Computed values

At the r2SCAN level, CeMgSn (Pnma, No. 62) shows a ħω_p of 1.45 eV, a Fermi-surface rms average of vF of 2.38 ×10⁵ m/s, a ρλ of 64.4 ×10⁻¹⁶ Ω m², an ωp,min of 1.06 eV, a maximum plasma frequency of 1.63 eV and a best-axis ρλ of 54.0 ×10⁻¹⁶ Ω m². At the r2SCAN level, Ga4Ge2Sc3 (P-62m, No. 189) shows a ħω_p of 2.83 eV, a Fermi-surface rms average of vF of 3.71 ×10⁵ m/s, a ρλ of 23.5 ×10⁻¹⁶ Ω m², an ωp,min of 2.31 eV, a maximum plasma frequency of 3.05 eV and a best-axis ρλ of 20.4 ×10⁻¹⁶ Ω m². At the r2SCAN level, MgSc2Zr3 (Cmcm, No. 63) shows a ħω_p of 2.15 eV, a Fermi-surface rms average of vF of 2.10 ×10⁵ m/s, a ρλ of 24.4 ×10⁻¹⁶ Ω m², an ωp,min of 1.89 eV, a maximum plasma frequency of 2.31 eV and a best-axis ρλ of 22.0 ×10⁻¹⁶ Ω m². At the r2SCAN level, AgMg3Pd5 (P63/mcm, No. 193) shows a ħω_p of 5.39 eV, a Fermi-surface rms average of vF of 7.38 ×10⁵ m/s, a ρλ of 13.0 ×10⁻¹⁶ Ω m², an ωp,min of 5.38 eV, a maximum plasma frequency of 5.41 eV and a best-axis ρλ of 12.2 ×10⁻¹⁶ Ω m². At the r2SCAN level, Pd5SbAs (P4/mmm) shows a ħω_p of 4.70 eV, a Fermi-surface rms average of vF of 4.44 ×10⁵ m/s, a ρλ of 11.9 ×10⁻¹⁶ Ω m², an ωp,min of 4.61 eV, a maximum plasma frequency of 4.75 eV and a best-axis ρλ of 11.0 ×10⁻¹⁶ Ω m². At the r2SCAN level, La2AgZn3In4 (P-4m2) shows a ħω_p of 4.47 eV, a Fermi-surface rms average of vF of 7.16 ×10⁵ m/s, a ρλ of 18.1 ×10⁻¹⁶ Ω m², an ωp,min of 4.01 eV, a maximum plasma frequency of 4.69 eV and a best-axis ρλ of 16.4 ×10⁻¹⁶ Ω m². At the r2SCAN level, GeInLa (P3m1, No. 156) shows a ħω_p of 1.90 eV, a Fermi-surface rms average of vF of 4.94 ×10⁵ m/s, a ρλ of 73.9 ×10⁻¹⁶ Ω m², an ωp,min of 1.72 eV, a maximum plasma frequency of 1.98 eV and a best-axis ρλ of 71.7 ×10⁻¹⁶ Ω m². According to r2SCAN, Nb2Si2Ta (P4/mbm, No. 127) has a ħω_p of 4.08 eV, a Fermi-surface rms average of vF of 4.09 ×10⁵ m/s, a ρλ of 13.4 ×10⁻¹⁶ Ω m², an ωp,min of 3.26 eV, a maximum plasma frequency of 4.43 eV and a best-axis ρλ of 12.1 ×10⁻¹⁶ Ω m².